DFT results

PBEsol+SOC predicts that HfTiMoCo [P4mm] has a total magnetic moment per atom of 0.05 μB per atom. DFT (r2SCAN) predicts that B2PSb [R3m] (+3% (11-20) biaxial strain) has a volume of 15.6 Å³/atom. PBE0 gives Pb2SbBr [R-3m] (remark: doubtful: the run may have ended in a false, metastable or unconverged electronic or spin state) a theoretical bandgap energy of 0.21 eV. DFT (PBEsol) gives Na2NiO2 [P-3m1] a total magnetic moment per atom of 0.26 μB per atom. DFT (r2SCAN) predicts that KAgBr2 [P4/nmm] (remark: without LO-TO splitting) has a highest phonon wavenumber at q = 0 (without LO–TO splitting) of 168 cm-1. DFT (r2SCAN) gives Sc2Ru3Ir [R-3m] (lattice parameters set to Sc2Fe3Ir values) a lowest optical phonon frequency at Γ (imaginary shown as negative) of 75.48 cm-1. WC gives InGa2BSb4 [Pm] (+3% biaxial strain in the (001) plane) (remark: doubtful: the average over energy may be far from the value at the Fermi level itself, and can even change the other way) a density of states N(E) averaged over approximately E_F ± 0.2 eV of 0.068 states/eV per atom. DFT (PBEsol) gives In2Ga5N6Sb [R3m] a volume of 14.5 Å³/atom.